Calculated properties

Si–O bond cleavage in Si(OH)F2-OH by H3PO4 with H3O⁺ in aqueous solution, associative reaction path, 1 M etchant as a preformed complex, 3 added explicit waters
functional: ωB97M-V/SMD//B3LYP-D4
remark: this method missed its lab check
Gibbs energy of the reactant complex relative to the separated reactants (25 °C): 29.1 kJ/mol
Gibbs energy of the first transition state relative to the separated reactants (Si-O forms, 25 °C): 42.9 kJ/mol
Gibbs energy of the first intermediate relative to the separated reactants (adduct, 25 °C): 23.5 kJ/mol
Gibbs energy of the second transition state relative to the separated reactants (H transfer, 25 °C): 45.4 kJ/mol
Gibbs energy of the second intermediate relative to the separated reactants (adduct, 25 °C): 37.1 kJ/mol
Gibbs energy of the third transition state relative to the separated reactants (Si-O breaks, 25 °C): 43.5 kJ/mol

the aqueous cleavage of the Si-Si bond of SiH2(SiH3)-SiH3 (a cluster model of silicon) by HF, 4 further explicit waters, etchant at 1 mol/L, direct path with no adduct
functional: DLPNO-CCSD(T)/CBS//B3LYP-D4 plus ωB97M-V/SMD solvation
remark: this method missed its lab check
Gibbs energy of the reactant complex relative to the separated reactants (25 °C): 33.7 kJ/mol
Gibbs energy of the transition state relative to the separated reactants (Si-F forms, Si-Si breaks and 3 H transfers, 25 °C): 122.0 kJ/mol
Gibbs energy of the product complex relative to the separated reactants (25 °C): -38.5 kJ/mol

the aqueous cleavage of the Si-N bond of Si(NHSiH3)(OH)2-NHSiH3 (a cluster model of silicon nitride) by H2F3⁻, 3 further explicit waters, etchant at 1 mol/L, associative path
functional: ωB97M-V/C-PCM//B3LYP-D4
remark: this method missed its lab check
Gibbs energy of the reactant complex relative to the separated reactants (25 °C): 15.7 kJ/mol
Gibbs energy of the first transition state relative to the separated reactants (Si-F forms and H transfer, 25 °C): 58.9 kJ/mol
Gibbs energy of the intermediate relative to the separated reactants (adduct, 25 °C): -4.6 kJ/mol
Gibbs energy of the second transition state relative to the separated reactants (Si-N breaks, 25 °C): 2.8 kJ/mol
Gibbs energy of the product complex relative to the separated reactants (25 °C): -37.7 kJ/mol

breaking of the Zr-O bond in a cluster model of ZrO2, Zr(OH)3-OZr(OH)3, on reaction with OH⁻ in the aqueous phase, no extra explicit waters, [etchant] = 1 mol/L, by hydrolysis
functional: r2SCAN-D4/SMD//B3LYP-D4
remark: this method missed its lab check; includes the metal's uptake of water; the metal may hold too few waters; with so few waters the separated reactants lie too high, so the etchant seems too reactive; forms with a further bridge, which can be much lower, were left out
Gibbs energy of the reactant complex relative to the separated reactants (25 °C): -96.0 kJ/mol
Gibbs energy of the transition state relative to the separated reactants (Zr-O breaks, 25 °C): -21.3 kJ/mol
Gibbs energy of the product complex relative to the separated reactants (25 °C): -21.3 kJ/mol

the aqueous cleavage of the Si-O bond of Si(OH)3-OB(OH)3⁻ (a cluster model of borosilicate glass) by two HF, 3 further explicit waters, etchant at 1 mol/L, its parts already together, associative path
functional: ωB97M-V/SMD//B3LYP-D4
remark: this method missed its lab check
Gibbs energy of the reactant complex relative to the separated reactants (25 °C): -17.3 kJ/mol
Gibbs energy of the first transition state relative to the separated reactants (Si-F forms, 25 °C): 26.6 kJ/mol
Gibbs energy of the first intermediate relative to the separated reactants (adduct, 25 °C): 19.8 kJ/mol
Gibbs energy of the second transition state relative to the separated reactants (H transfer, 25 °C): 39.2 kJ/mol
Gibbs energy of the second intermediate relative to the separated reactants (adduct, 25 °C): -3.2 kJ/mol
Gibbs energy of the third transition state relative to the separated reactants (Si-O breaks, 25 °C): 7.8 kJ/mol

reaction of H3O⁺(aq) with the InAs model cluster In(OH)2(H2O)-AsH2 that hydrolyzes the In–As bond, no extra explicit waters, [etchant] = 1 mol/L, by hydrolysis
functional: PBE0-D3(BJ)/SMD//B3LYP-D4
remark: this method missed its lab check; includes the metal's uptake of water; the metal may hold too few waters; with so few waters the separated reactants lie too high, so the etchant seems too reactive
Gibbs energy of the reactant complex relative to the separated reactants (25 °C): -98.8 kJ/mol
Gibbs energy of the first transition state relative to the separated reactants (2 H transfers, 25 °C): 8.2 kJ/mol
Gibbs energy of the intermediate relative to the separated reactants (with the bond whole and no new group other than water on the metal, 25 °C): -44.4 kJ/mol
Gibbs energy of the second transition state relative to the separated reactants (In-As breaks, 25 °C): -3.3 kJ/mol
Gibbs energy of the product complex relative to the separated reactants (25 °C): -9.5 kJ/mol

the aqueous cleavage of the Ti-O bond of Ti(OH)3-OTi(OH)3 (a cluster model of TiO2) by OH⁻, 6 further explicit waters, etchant at 1 mol/L, hydrolysis
functional: ωB97M-V/SMD//B3LYP-D4
remark: this method missed its lab check; includes the metal's uptake of water; the metal may hold too few waters; forms with a further bridge, which can be much lower, were left out
Gibbs energy of the reactant complex relative to the separated reactants (25 °C): -46.8 kJ/mol
Gibbs energy of the transition state relative to the separated reactants (Ti-O breaks, 25 °C): -10.2 kJ/mol
Gibbs energy of the product complex relative to the separated reactants (25 °C): -20.7 kJ/mol

aqueous oxidation of the Si-Ge bond of SiH2-Ge on an edge of a ten-atom cage cut from silicon and capped with H, as on a (100) face, with Si elsewhere (a cluster model of SiGe) by peracetic acid, +3 explicit H2O, 1 M etchant, 1-step oxidation
functional: LC-ωPBE-D3(BJ)/SMD//B3LYP-D4
remark: this method missed its lab check
Gibbs energy of the reactant complex relative to the separated reactants (25 °C): 20.1 kJ/mol
Gibbs energy of the product complex relative to the separated reactants (25 °C): -376.1 kJ/mol

aqueous GeH2(SiH3)-SiH3 + HF reaction (Ge–Si cleavage, SiGe cluster model), no explicit water beyond the model, etchant concentration 1 mol·L⁻¹, direct mechanism, no adduct formed
functional: ωB97M-V/C-PCM//B3LYP-D4
remark: this method missed its lab check
Gibbs energy of the reactant complex relative to the separated reactants (25 °C): 27.9 kJ/mol
Gibbs energy of the transition state relative to the separated reactants (Ge-F forms, Ge-Si breaks and H transfer, 25 °C): 205.4 kJ/mol
Gibbs energy of the product complex relative to the separated reactants (25 °C): -6.3 kJ/mol

the aqueous cleavage of the Si-N bond of SiF3-N(SiH3)2 (a cluster model of silicon nitride) by OH⁻, no further explicit waters, etchant at 1 mol/L, associative path
functional: ωB97M-V/C-PCM//B3LYP-D4
remark: this method missed its lab check; with so few waters the separated reactants lie too high, so the etchant seems too reactive
Gibbs energy of the reactant complex relative to the separated reactants (25 °C): 18.8 kJ/mol
Gibbs energy of the intermediate relative to the separated reactants (adduct, 25 °C): -166.9 kJ/mol
Gibbs energy of the second transition state relative to the separated reactants (Si-N breaks and H transfer, 25 °C): -70.8 kJ/mol
Gibbs energy of the product complex relative to the separated reactants (25 °C): -138.2 kJ/mol

aqueous reaction of H3PO4 with B(OH)2-OSi(OH)3 (a model cluster for borosilicate glass) that breaks the B–O bond, 1 extra explicit H2O, 1 M etchant, associative mechanism
functional: LC-ωPBE-D3(BJ)/SMD//B3LYP-D4
remark: this method missed its lab check
Gibbs energy of the reactant complex relative to the separated reactants (25 °C): 8.1 kJ/mol
Gibbs energy of the first transition state relative to the separated reactants (B-O forms, 25 °C): 41.5 kJ/mol
Gibbs energy of the intermediate relative to the separated reactants (adduct, 25 °C): 34.7 kJ/mol
Gibbs energy of the second transition state relative to the separated reactants (B-O breaks and H transfer, 25 °C): 45.4 kJ/mol
Gibbs energy of the product complex relative to the separated reactants (25 °C): 20.6 kJ/mol

the aqueous cleavage of the Ti-O bond of Ti(OH)3-OTi(OH)3 (a cluster model of TiO2) by water, 4 further explicit waters, in pure water, hydrolysis
functional: LC-ωPBE-D3(BJ)/SMD//B3LYP-D4
remark: this method missed its lab check; includes the metal's uptake of water; the metal may hold too few waters; forms with a further bridge, which can be much lower, were left out
Gibbs energy of the reactant complex relative to the separated reactants (25 °C): 7.6 kJ/mol
Gibbs energy of the transition state relative to the separated reactants (Ti-O breaks, 25 °C): 38.2 kJ/mol
Gibbs energy of the product complex relative to the separated reactants (25 °C): 36.2 kJ/mol